| Crystal | Case | Method | Remark | Result |
|---|---|---|---|---|
| an adlayer of EtCp on Ir(100) | 1.86 nm² cell | RPBE//rev-vdW-DF2 | not checked against measurements | E_f per adsorbate at 0.5 nm⁻² (average, referenced to CH4(g) and H2(g)) 6.36 eV; E_f per adsorbate at 1.1 nm⁻² (average, referenced to CH4(g) and H2(g)) 6.57 eV; E_f per adsorbate at 1.6 nm⁻² (average, referenced to CH4(g) and H2(g)) 6.61 eV; E_f per adsorbate at 2.1 nm⁻² (average, referenced to CH4(g) and H2(g)) 6.69 eV; E_f per adsorbate at 2.7 nm⁻² (average, referenced to CH4(g) and H2(g)) 6.83 eV |
| an adlayer of atomic O on Al-terminated NiAl(100) | 1.0 nm² cell | r2SCAN+rVV10//rev-vdW-DF2 | not checked against measurements; the surface itself rearranges | mean energy of formation per adsorbate from O2(g) at 12.1 per nm² -4.54 eV |
| adlayer of NiCp on Al-terminated Ni2Al3(10-11) | supercell area of 1.93 nm² | rev-vdW-DF2 | not checked against measurements | E_f per adsorbate at 3.6 nm⁻² (average, referenced to Ni(s), CH4(g) and H2(g)) 4.08 eV; E_f per adsorbate at 4.7 nm⁻² (average, referenced to Ni(s), CH4(g) and H2(g)) 4.70 eV |
| adlayer of CN on Al/Cu-terminated η2-CuAl(001) (axes b < c < a) | supercell area of 1.23 nm² | rev-vdW-DF2 | not checked against measurements; the surface itself rearranges | mean formation energy per adsorbate at 5.7 per nm², referenced to CH4(g), NH3(g) and H2(g) 2.23 eV |
| an adlayer of CH3O on Rh(100) | 1.16 nm² cell | rev-vdW-DF2 | - | mean formation energy per adsorbate at 8.6 per nm², referenced to CH4(g), H2O(g) and H2(g) 0.94 eV; mean formation energy per adsorbate at 10.3 per nm², referenced to CH4(g), H2O(g) and H2(g) 1.18 eV |
| an adlayer of CH on Al-terminated D023-ZrAl3(110) | 1.47 nm² cell | RPBE//rev-vdW-DF2 | not checked against measurements; lies above a mixture of thinner and denser layers in rev-vdW-DF2 | E_f per adsorbate at 2.0 nm⁻² (average, referenced to CH4(g) and H2(g)) 1.70 eV |
| an adlayer of PtCp on Pt(111) | 1.69 nm² cell | RPBE//rev-vdW-DF2 | not checked against measurements | E_f per adsorbate at 5.3 nm⁻² (average, referenced to Pt(s), CH4(g) and H2(g)) 7.75 eV |
| an adlayer of Al(CH3) on Al/Cu-terminated θ-CuAl2(101) | 1.41 nm² cell | RPBE//rev-vdW-DF2 | not checked against measurements; at best metastable in rev-vdW-DF2 | E_f per adsorbate at 11.4 nm⁻² (average, referenced to Al(s), CH4(g) and H2(g)) 1.15 eV |